First-principles data

We ran r2SCAN on CoN [F-43m] and found that its vibrational free energy F_vib at T = 50 K is 68 meV/atom, its vibrational free energy F_vib at T = 100 K is 66 meV/atom, its vibrational free energy F_vib at T = 200 K is 57 meV/atom, its vibrational free energy F_vib at T = 298 K is 40 meV/atom, its vibrational free energy F_vib at T = 600 K is -46 meV/atom and its vibrational free energy F_vib at T = 1000 K is -215 meV/atom.

We ran r2SCAN+U on Ba₂NiWO₆ (barium nickel tungstate) [Fm3̄m, No. 225] and found that its vibrational free energy F_vib at T = 50 K is 58 meV/atom, its vibrational free energy F_vib at T = 100 K is 56 meV/atom, its vibrational free energy F_vib at T = 200 K is 45 meV/atom, its vibrational free energy F_vib at T = 298 K is 25 meV/atom, its vibrational free energy F_vib at T = 600 K is -73 meV/atom and its vibrational free energy F_vib at T = 1000 K is -258 meV/atom.

When BiAl2Te4 [P4/nnc] is calculated with r2SCAN+rVV10, the vibrational free energy F_vib at T = 50 K is 25 meV/atom, the vibrational free energy F_vib at T = 100 K is 19 meV/atom, the vibrational free energy F_vib at T = 200 K is -8 meV/atom, the vibrational free energy F_vib at T = 298 K is -46 meV/atom, the vibrational free energy F_vib at T = 600 K is -204 meV/atom and the vibrational free energy F_vib at T = 1000 K is -473 meV/atom.

When Lu3AlO6 [R-3] is calculated with r2SCAN, the vibrational free energy F_vib at T = 50 K is 65 meV/atom, the vibrational free energy F_vib at T = 100 K is 64 meV/atom, the vibrational free energy F_vib at T = 200 K is 55 meV/atom, the vibrational free energy F_vib at T = 298 K is 39 meV/atom, the vibrational free energy F_vib at T = 600 K is -47 meV/atom and the vibrational free energy F_vib at T = 1000 K is -217 meV/atom.

When La(BF₄)₃ [P6₃/m, No. 176] is calculated with r2SCAN, the vibrational free energy F_vib at T = 50 K is 81 meV/atom, the vibrational free energy F_vib at T = 100 K is 78 meV/atom, the vibrational free energy F_vib at T = 200 K is 66 meV/atom, the vibrational free energy F_vib at T = 298 K is 46 meV/atom, the vibrational free energy F_vib at T = 600 K is -46 meV/atom and the vibrational free energy F_vib at T = 1000 K is -221 meV/atom.

We ran r2SCAN on Sr₃Al₃Ge₂SbO₁₄ [P321, No. 150] and found that its vibrational free energy F_vib at T = 50 K is 74 meV/atom, its vibrational free energy F_vib at T = 100 K is 73 meV/atom, its vibrational free energy F_vib at T = 200 K is 64 meV/atom, its vibrational free energy F_vib at T = 298 K is 48 meV/atom, its vibrational free energy F_vib at T = 600 K is -35 meV/atom and its vibrational free energy F_vib at T = 1000 K is -199 meV/atom.

We ran r2SCAN+rVV10 on Na6MnTe4 [P63mc] and found that its vibrational free energy F_vib at T = 50 K is 20 meV/atom, its vibrational free energy F_vib at T = 100 K is 14 meV/atom, its vibrational free energy F_vib at T = 200 K is -14 meV/atom, its vibrational free energy F_vib at T = 298 K is -53 meV/atom, its vibrational free energy F_vib at T = 600 K is -217 meV/atom and its vibrational free energy F_vib at T = 1000 K is -494 meV/atom.

We ran r2SCAN on CaMnOS [Cmc2₁, No. 36] and found that its vibrational free energy F_vib at T = 50 K is 46 meV/atom, its vibrational free energy F_vib at T = 100 K is 44 meV/atom, its vibrational free energy F_vib at T = 200 K is 30 meV/atom, its vibrational free energy F_vib at T = 298 K is 8 meV/atom, its vibrational free energy F_vib at T = 600 K is -101 meV/atom and its vibrational free energy F_vib at T = 1000 K is -304 meV/atom.

When Pd₅TlAs [P4/mmm, No. 123] is calculated with r2SCAN, the vibrational free energy F_vib at T = 50 K is 24 meV/atom, the vibrational free energy F_vib at T = 100 K is 18 meV/atom, the vibrational free energy F_vib at T = 200 K is -5 meV/atom, the vibrational free energy F_vib at T = 298 K is -41 meV/atom, the vibrational free energy F_vib at T = 600 K is -193 meV/atom and the vibrational free energy F_vib at T = 1000 K is -454 meV/atom.

We ran r2SCAN on MgIrO₄ [Pnc2, No. 30] and found that its vibrational free energy F_vib at T = 50 K is 75 meV/atom, its vibrational free energy F_vib at T = 100 K is 74 meV/atom, its vibrational free energy F_vib at T = 200 K is 67 meV/atom, its vibrational free energy F_vib at T = 298 K is 54 meV/atom, its vibrational free energy F_vib at T = 600 K is -20 meV/atom and its vibrational free energy F_vib at T = 1000 K is -174 meV/atom.

When SrBiO3 [R3] is calculated with r2SCAN, the vibrational free energy F_vib at T = 50 K is 48 meV/atom, the vibrational free energy F_vib at T = 100 K is 45 meV/atom, the vibrational free energy F_vib at T = 200 K is 31 meV/atom, the vibrational free energy F_vib at T = 298 K is 7 meV/atom, the vibrational free energy F_vib at T = 600 K is -104 meV/atom and the vibrational free energy F_vib at T = 1000 K is -308 meV/atom.

We ran r2SCAN on Mg5SeS4 [I4/mmm] and found that its vibrational free energy F_vib at T = 50 K is 39 meV/atom, its vibrational free energy F_vib at T = 100 K is 38 meV/atom, its vibrational free energy F_vib at T = 200 K is 24 meV/atom, its vibrational free energy F_vib at T = 298 K is 1 meV/atom, its vibrational free energy F_vib at T = 600 K is -112 meV/atom and its vibrational free energy F_vib at T = 1000 K is -320 meV/atom.

We ran r2SCAN on Tc₅Si₃ [I4/mcm, No. 140] and found that its vibrational free energy F_vib at T = 50 K is 43 meV/atom, its vibrational free energy F_vib at T = 100 K is 40 meV/atom, its vibrational free energy F_vib at T = 200 K is 27 meV/atom, its vibrational free energy F_vib at T = 298 K is 3 meV/atom, its vibrational free energy F_vib at T = 600 K is -109 meV/atom and its vibrational free energy F_vib at T = 1000 K is -317 meV/atom.

We ran r2SCAN on CsUO₂(NO₃)₃ (cesium uranyl trinitrate) [R3̄c, No. 167] and found that its vibrational free energy F_vib at T = 50 K is 92 meV/atom, its vibrational free energy F_vib at T = 100 K is 88 meV/atom, its vibrational free energy F_vib at T = 200 K is 72 meV/atom, its vibrational free energy F_vib at T = 298 K is 49 meV/atom, its vibrational free energy F_vib at T = 600 K is -52 meV/atom and its vibrational free energy F_vib at T = 1000 K is -236 meV/atom.

We ran r2SCAN+rVV10 on ZrGeTe₄ [Cmc2₁, No. 36] and found that its vibrational free energy F_vib at T = 50 K is 22 meV/atom, its vibrational free energy F_vib at T = 100 K is 16 meV/atom, its vibrational free energy F_vib at T = 200 K is -10 meV/atom, its vibrational free energy F_vib at T = 298 K is -48 meV/atom, its vibrational free energy F_vib at T = 600 K is -206 meV/atom and its vibrational free energy F_vib at T = 1000 K is -477 meV/atom.

We ran r2SCAN on LaTiAsO2 [Cmcm] and found that its vibrational free energy F_vib at T = 50 K is 47 meV/atom, its vibrational free energy F_vib at T = 100 K is 45 meV/atom, its vibrational free energy F_vib at T = 200 K is 32 meV/atom, its vibrational free energy F_vib at T = 298 K is 10 meV/atom, its vibrational free energy F_vib at T = 600 K is -97 meV/atom and its vibrational free energy F_vib at T = 1000 K is -297 meV/atom.

We ran r2SCAN on BeCdGe₂P₄ [I4̄, No. 82] and found that its vibrational free energy F_vib at T = 50 K is 50 meV/atom, its vibrational free energy F_vib at T = 100 K is 48 meV/atom, its vibrational free energy F_vib at T = 200 K is 36 meV/atom, its vibrational free energy F_vib at T = 298 K is 14 meV/atom, its vibrational free energy F_vib at T = 600 K is -90 meV/atom and its vibrational free energy F_vib at T = 1000 K is -285 meV/atom.

We ran r2SCAN on La₃NiInS₇ [P6₃, No. 173] and found that its vibrational free energy F_vib at T = 50 K is 33 meV/atom, its vibrational free energy F_vib at T = 100 K is 29 meV/atom, its vibrational free energy F_vib at T = 200 K is 10 meV/atom, its vibrational free energy F_vib at T = 298 K is -20 meV/atom, its vibrational free energy F_vib at T = 600 K is -153 meV/atom and its vibrational free energy F_vib at T = 1000 K is -388 meV/atom.

We ran r2SCAN on Ba2Sn3O8 [C2/m] and found that its vibrational free energy F_vib at T = 50 K is 59 meV/atom, its vibrational free energy F_vib at T = 100 K is 57 meV/atom, its vibrational free energy F_vib at T = 200 K is 46 meV/atom, its vibrational free energy F_vib at T = 298 K is 27 meV/atom, its vibrational free energy F_vib at T = 600 K is -69 meV/atom and its vibrational free energy F_vib at T = 1000 K is -253 meV/atom.

When Zn₄Ta₂O₉ [P3̄c1, No. 165] is calculated with r2SCAN, the vibrational free energy F_vib at T = 50 K is 62 meV/atom, the vibrational free energy F_vib at T = 100 K is 60 meV/atom, the vibrational free energy F_vib at T = 200 K is 49 meV/atom, the vibrational free energy F_vib at T = 298 K is 31 meV/atom, the vibrational free energy F_vib at T = 600 K is -63 meV/atom and the vibrational free energy F_vib at T = 1000 K is -242 meV/atom.

When Mg3In [P63/mmc] is calculated with r2SCAN, the vibrational free energy F_vib at T = 50 K is 28 meV/atom, the vibrational free energy F_vib at T = 100 K is 24 meV/atom, the vibrational free energy F_vib at T = 200 K is 4 meV/atom, the vibrational free energy F_vib at T = 298 K is -27 meV/atom, the vibrational free energy F_vib at T = 600 K is -167 meV/atom and the vibrational free energy F_vib at T = 1000 K is -411 meV/atom.

When Ag2Cr2SnS6 [C2/m] is calculated with r2SCAN, the vibrational free energy F_vib at T = 50 K is 39 meV/atom, the vibrational free energy F_vib at T = 100 K is 35 meV/atom, the vibrational free energy F_vib at T = 200 K is 18 meV/atom, the vibrational free energy F_vib at T = 298 K is -9 meV/atom, the vibrational free energy F_vib at T = 600 K is -133 meV/atom and the vibrational free energy F_vib at T = 1000 K is -355 meV/atom.

We ran r2SCAN on ordered Mg₀.₅Zn₀.₅O [Pna2₁, No. 33] and found that its vibrational free energy F_vib at T = 50 K is 67 meV/atom, its vibrational free energy F_vib at T = 100 K is 66 meV/atom, its vibrational free energy F_vib at T = 200 K is 58 meV/atom, its vibrational free energy F_vib at T = 298 K is 42 meV/atom, its vibrational free energy F_vib at T = 600 K is -40 meV/atom and its vibrational free energy F_vib at T = 1000 K is -206 meV/atom.

We ran r2SCAN on CaO₃ [Aea2, No. 41] and found that its vibrational free energy F_vib at T = 50 K is 67 meV/atom, its vibrational free energy F_vib at T = 100 K is 66 meV/atom, its vibrational free energy F_vib at T = 200 K is 56 meV/atom, its vibrational free energy F_vib at T = 298 K is 38 meV/atom, its vibrational free energy F_vib at T = 600 K is -51 meV/atom and its vibrational free energy F_vib at T = 1000 K is -225 meV/atom.

When monoclinic ScOF [P21/c] is calculated with r2SCAN, the vibrational free energy F_vib at T = 50 K is 65 meV/atom, the vibrational free energy F_vib at T = 100 K is 64 meV/atom, the vibrational free energy F_vib at T = 200 K is 57 meV/atom, the vibrational free energy F_vib at T = 298 K is 42 meV/atom, the vibrational free energy F_vib at T = 600 K is -39 meV/atom and the vibrational free energy F_vib at T = 1000 K is -202 meV/atom.

We ran r2SCAN on Ba₃Bi₂(PO₄)₄ [C2/c, No. 15] and found that its vibrational free energy F_vib at T = 50 K is 78 meV/atom, its vibrational free energy F_vib at T = 100 K is 76 meV/atom, its vibrational free energy F_vib at T = 200 K is 63 meV/atom, its vibrational free energy F_vib at T = 298 K is 44 meV/atom, its vibrational free energy F_vib at T = 600 K is -49 meV/atom and its vibrational free energy F_vib at T = 1000 K is -226 meV/atom.

We ran r2SCAN+U on Sr₂CrMoO₆ [C2/m, No. 12] and found that its vibrational free energy F_vib at T = 50 K is 61 meV/atom, its vibrational free energy F_vib at T = 100 K is 60 meV/atom, its vibrational free energy F_vib at T = 200 K is 50 meV/atom, its vibrational free energy F_vib at T = 298 K is 32 meV/atom, its vibrational free energy F_vib at T = 600 K is -61 meV/atom and its vibrational free energy F_vib at T = 1000 K is -239 meV/atom.

We ran r2SCAN+rVV10 on Ni(O₂)₂F₂ [Pca2₁, No. 29] and found that its vibrational free energy F_vib at T = 50 K is 63 meV/atom, its vibrational free energy F_vib at T = 100 K is 60 meV/atom, its vibrational free energy F_vib at T = 200 K is 44 meV/atom, its vibrational free energy F_vib at T = 298 K is 19 meV/atom, its vibrational free energy F_vib at T = 600 K is -94 meV/atom and its vibrational free energy F_vib at T = 1000 K is -299 meV/atom.

We ran r2SCAN on GaSbO₄ (gallium antimonate) [I4₁md, No. 109] and found that its vibrational free energy F_vib at T = 50 K is 76 meV/atom, its vibrational free energy F_vib at T = 100 K is 75 meV/atom, its vibrational free energy F_vib at T = 200 K is 68 meV/atom, its vibrational free energy F_vib at T = 298 K is 55 meV/atom, its vibrational free energy F_vib at T = 600 K is -20 meV/atom and its vibrational free energy F_vib at T = 1000 K is -173 meV/atom.

When C₂H₁₂ClNNa₂O₈P₂ [P2₁/m, No. 11] is calculated with r2SCAN+rVV10, the vibrational free energy F_vib at T = 50 K is 184 meV/atom, the vibrational free energy F_vib at T = 100 K is 183 meV/atom, the vibrational free energy F_vib at T = 200 K is 177 meV/atom, the vibrational free energy F_vib at T = 298 K is 166 meV/atom, the vibrational free energy F_vib at T = 600 K is 108 meV/atom and the vibrational free energy F_vib at T = 1000 K is -9 meV/atom.

We ran r2SCAN on alpha-lithium metagallate and found that its vibrational free energy F_vib at T = 50 K is 69 meV/atom, its vibrational free energy F_vib at T = 100 K is 68 meV/atom, its vibrational free energy F_vib at T = 200 K is 62 meV/atom, its vibrational free energy F_vib at T = 298 K is 49 meV/atom, its vibrational free energy F_vib at T = 600 K is -27 meV/atom and its vibrational free energy F_vib at T = 1000 K is -183 meV/atom.

We ran r2SCAN on Zr₅Sn₄ [P6₃/mcm, No. 193] and found that its vibrational free energy F_vib at T = 50 K is 26 meV/atom, its vibrational free energy F_vib at T = 100 K is 22 meV/atom, its vibrational free energy F_vib at T = 200 K is 1 meV/atom, its vibrational free energy F_vib at T = 298 K is -31 meV/atom, its vibrational free energy F_vib at T = 600 K is -173 meV/atom and its vibrational free energy F_vib at T = 1000 K is -422 meV/atom.